1. AuSn₄SeS₂ in P2/m, 197Au Mössbauer effect: r2SCAN Au Mössbauer ΔEQ -1.66 mm/s, principal EFG component Vzz at the Au site -15.0 ×10²¹ V/m², Au quadrupolar asymmetry parameter ηQ 0.51
2. Ag₃Au₂Bi₂ in C2/m, 197Au Mössbauer effect: r2SCAN Au Mössbauer ΔEQ 0.72 mm/s, principal EFG component Vzz at the Au site 6.13 ×10²¹ V/m², Au quadrupolar asymmetry parameter ηQ 0.83
3. ErIrGe₂ in Immm, 193Ir Mössbauer effect: r2SCAN Ir Mössbauer ΔEQ -2.47 mm/s, principal EFG component Vzz at the Ir site -14.9 ×10²¹ V/m², Ir quadrupolar asymmetry parameter ηQ 0.70
4. Sr₃Ir₂In₃ in Cmcm, 193Ir Mössbauer effect: r2SCAN Ir Mössbauer ΔEQ -1.63 mm/s, principal EFG component Vzz at the Ir site -10.5 ×10²¹ V/m², Ir quadrupolar asymmetry parameter ηQ 0.23
5. Ir2Al8Ge in C2/m, 193Ir Mössbauer spectrum: r2SCAN Ir Mössbauer ΔEQ -1.22 mm/s, principal EFG component Vzz at the Ir site -7.63 ×10²¹ V/m², Ir quadrupolar asymmetry parameter ηQ 0.47
6. CoIrSi in P4/nmm, 193Ir Mössbauer effect: r2SCAN Ir Mössbauer ΔEQ -2.55 mm/s, principal EFG component Vzz at the Ir site -16.5 ×10²¹ V/m², Ir quadrupolar asymmetry parameter ηQ 0.00
7. MoIr₂Al₈ in Immm, 193Ir Mössbauer effect: r2SCAN Ir Mössbauer ΔEQ 2.73 mm/s, principal EFG component Vzz at the Ir site 15.3 ×10²¹ V/m², Ir quadrupolar asymmetry parameter ηQ 0.99
8. Ca₃PtAu in P2₁/c, 197Au Mössbauer effect: r2SCAN Au Mössbauer ΔEQ -1.11 mm/s, principal EFG component Vzz at the Au site -10.3 ×10²¹ V/m², Au quadrupolar asymmetry parameter ηQ 0.29
9. La₂Au₄Zn₅ in Fmmm, 197Au Mössbauer effect: r2SCAN Au Mössbauer ΔEQ -1.77 mm/s, principal EFG component Vzz at the Au site -16.3 ×10²¹ V/m², Au quadrupolar asymmetry parameter ηQ 0.40
10. AuPb3 in I-42m, 197Au Mössbauer spectrum: r2SCAN Au Mössbauer ΔEQ 0.87 mm/s, principal EFG component Vzz at the Au site 7.24 ×10²¹ V/m², Au quadrupolar asymmetry parameter ηQ 0.93
11. AgAuZn5 in Imma, 197Au Mössbauer spectrum: r2SCAN Au Mössbauer ΔEQ 0.67 mm/s, principal EFG component Vzz at the Au site 5.96 ×10²¹ V/m², Au quadrupolar asymmetry parameter ηQ 0.64
12. Zr2AuZn3 in Fmmm, 197Au Mössbauer spectrum: r2SCAN Au Mössbauer ΔEQ 3.04 mm/s, principal EFG component Vzz at the Au site 28.7 ×10²¹ V/m², Au quadrupolar asymmetry parameter ηQ 0.07
13. Zr₃Ir₂CuZn₂Al in Amm2, 193Ir Mössbauer effect: r2SCAN Ir Mössbauer ΔEQ 5.87 mm/s, principal EFG component Vzz at the Ir site 38.0 ×10²¹ V/m², Ir quadrupolar asymmetry parameter ηQ 0.13
14. Ca₂BiIrO₆ in R3̄, 193Ir Mössbauer effect: r2SCAN Ir Mössbauer ΔEQ -4.72 mm/s, principal EFG component Vzz at the Ir site -30.6 ×10²¹ V/m², Ir quadrupolar asymmetry parameter ηQ 0.00
15. RhAuGe₂ in R3̄m, 197Au Mössbauer effect: r2SCAN Au Mössbauer ΔEQ -3.21 mm/s, principal EFG component Vzz at the Au site -30.3 ×10²¹ V/m², Au quadrupolar asymmetry parameter ηQ 0.00
16. Sr₂Ir₂Si in C2/c, 193Ir Mössbauer effect: r2SCAN Ir Mössbauer ΔEQ -5.47 mm/s, principal EFG component Vzz at the Ir site -33.5 ×10²¹ V/m², Ir quadrupolar asymmetry parameter ηQ 0.60
17. Zr₄AuGa in P4/mcc, 197Au Mössbauer effect: r2SCAN Au Mössbauer ΔEQ 0.53 mm/s, principal EFG component Vzz at the Au site 4.97 ×10²¹ V/m², Au quadrupolar asymmetry parameter ηQ 0.00
18. CaAu₄Ge₂ in C2/m, 197Au Mössbauer effect: r2SCAN Au Mössbauer ΔEQ -2.40 mm/s, principal EFG component Vzz at the Au site -22.6 ×10²¹ V/m², Au quadrupolar asymmetry parameter ηQ 0.11
19. Rb₂AuI in R3̄m, 197Au Mössbauer effect: r²SCAN+rVV10 Au Mössbauer ΔEQ -0.14 mm/s, principal EFG component Vzz at the Au site -1.32 ×10²¹ V/m², Au quadrupolar asymmetry parameter ηQ 0.00
20. CaIrBi₂ in P4/nmm, 193Ir Mössbauer effect: r²SCAN+rVV10 Ir Mössbauer ΔEQ -0.98 mm/s, principal EFG component Vzz at the Ir site -6.34 ×10²¹ V/m², Ir quadrupolar asymmetry parameter ηQ 0.00
21. Pd₂PtAu in R3̄m, 197Au Mössbauer effect: r2SCAN Au Mössbauer ΔEQ 0.14 mm/s, principal EFG component Vzz at the Au site 1.33 ×10²¹ V/m², Au quadrupolar asymmetry parameter ηQ 0.00
22. RhPd₆Au in P4/mmm, 197Au Mössbauer effect: r2SCAN Au Mössbauer ΔEQ 0.25 mm/s, principal EFG component Vzz at the Au site 2.34 ×10²¹ V/m², Au quadrupolar asymmetry parameter ηQ 0.00
23. Ta₂AuZn in P4mm, 197Au Mössbauer effect: r2SCAN Au Mössbauer ΔEQ -0.71 mm/s, principal EFG component Vzz at the Au site -6.69 ×10²¹ V/m², Au quadrupolar asymmetry parameter ηQ 0.00
24. Ba₂CoIr in R3m, 193Ir Mössbauer effect: r²SCAN+rVV10 Ir Mössbauer ΔEQ 1.60 mm/s, principal EFG component Vzz at the Ir site 10.4 ×10²¹ V/m², Ir quadrupolar asymmetry parameter ηQ 0.00
25. Y₂AuGe₂ in C2/m, 197Au Mössbauer effect: r2SCAN Au Mössbauer ΔEQ 1.30 mm/s, principal EFG component Vzz at the Au site 12.2 ×10²¹ V/m², Au quadrupolar asymmetry parameter ηQ 0.20
26. MgTi₂Co₂Ir₂Al in P4̄m2, 193Ir Mössbauer effect: r2SCAN Ir Mössbauer ΔEQ 0.78 mm/s, principal EFG component Vzz at the Ir site 4.65 ×10²¹ V/m², Ir quadrupolar asymmetry parameter ηQ 0.76
27. AgIr₂S₄ in Fd3̄m, 193Ir Mössbauer effect: r2SCAN Ir Mössbauer ΔEQ -1.86 mm/s, principal EFG component Vzz at the Ir site -12.0 ×10²¹ V/m², Ir quadrupolar asymmetry parameter ηQ 0.00
28. Sr₃Au₂Sb₂ in C2/m, 197Au Mössbauer effect: r²SCAN+rVV10 Au Mössbauer ΔEQ 4.06 mm/s, principal EFG component Vzz at the Au site 38.0 ×10²¹ V/m², Au quadrupolar asymmetry parameter ηQ 0.22
29. Ir2PdZn6 in P-31m, 193Ir Mössbauer spectrum: r2SCAN Ir Mössbauer ΔEQ -4.24 mm/s, principal EFG component Vzz at the Ir site -27.5 ×10²¹ V/m², Ir quadrupolar asymmetry parameter ηQ 0.00
30. Ca₅AuZn₂ in I4/mcm, 197Au Mössbauer effect: r2SCAN Au Mössbauer ΔEQ -1.27 mm/s, principal EFG component Vzz at the Au site -12.0 ×10²¹ V/m², Au quadrupolar asymmetry parameter ηQ 0.00
31. La₂Pt₃AuAs₄ in P4̄m2, 197Au Mössbauer effect: r2SCAN Au Mössbauer ΔEQ -0.53 mm/s, principal EFG component Vzz at the Au site -5.01 ×10²¹ V/m², Au quadrupolar asymmetry parameter ηQ 0.00
32. La6Ag5Au in Cmmm, 197Au Mössbauer spectrum: r2SCAN Au Mössbauer ΔEQ 0.16 mm/s, principal EFG component Vzz at the Au site 1.47 ×10²¹ V/m², Au quadrupolar asymmetry parameter ηQ 0.27